First-principles data

1. P₂S₇Zr in Fddd, at 300 K: r²SCAN+rVV10 median mean free path of heat carriers 49 nm, median heat-carrier speed 2.1 km s⁻¹, median phonon scattering time for heat-carrying modes 19 ps
2. BaF₂Fe₂O₇P₂ in Pmmn, at 300 K: r²SCAN+U median mean free path of heat carriers 13 nm, median heat-carrier speed 2.4 km s⁻¹, median phonon scattering time for heat-carrying modes 4.2 ps
3. delafossite AgFeO₂ in R3̄m, at 600 K: r²SCAN+U median mean free path of heat carriers 17 nm, median heat-carrier speed 3.8 km s⁻¹, median phonon scattering time for heat-carrying modes 4.5 ps
4. monoclinic LaS₂, at 600 K: r2SCAN median mean free path of heat carriers 8.9 nm, median heat-carrier speed 2.5 km s⁻¹, median phonon scattering time for heat-carrying modes 3.4 ps
5. CaGaMnO₅Sr in C2, at 600 K: r²SCAN+U median mean free path of heat carriers 14 nm, median heat-carrier speed 3.4 km s⁻¹, median phonon scattering time for heat-carrying modes 3.6 ps
6. AsBr₂PSr₄ in P2/m, at 300 K: r²SCAN+rVV10 median mean free path of heat carriers 15 nm, median heat-carrier speed 1.8 km s⁻¹, median phonon scattering time for heat-carrying modes 7.1 ps
7. B₄Ga₃LaO₁₂ in R32, at 600 K: r2SCAN median mean free path of heat carriers 5.2 nm, median heat-carrier speed 2.7 km s⁻¹, median phonon scattering time for heat-carrying modes 2.0 ps
8. orthorhombic AgF₂, at 300 K: r2SCAN median mean free path of heat carriers 7.0 nm, median heat-carrier speed 1.9 km s⁻¹, median phonon scattering time for heat-carrying modes 3.6 ps
9. Bi₄PbTe₇ in P3̄m1, at 300 K: r²SCAN+rVV10 median mean free path of heat carriers 20 nm, median heat-carrier speed 1.1 km s⁻¹, median phonon scattering time for heat-carrying modes 17 ps
10. Al₄CaO₇ in C2/c, at 600 K: r2SCAN median mean free path of heat carriers 14 nm, median heat-carrier speed 3.7 km s⁻¹, median phonon scattering time for heat-carrying modes 3.6 ps
11. P₂Se in P2₁/m, at 600 K: r²SCAN+rVV10 median mean free path of heat carriers 17 nm, median heat-carrier speed 2.5 km s⁻¹, median phonon scattering time for heat-carrying modes 5.7 ps
12. Gd₂O₆W in P2/c, at 300 K: r2SCAN median mean free path of heat carriers 42 nm, median heat-carrier speed 2.6 km s⁻¹, median phonon scattering time for heat-carrying modes 14 ps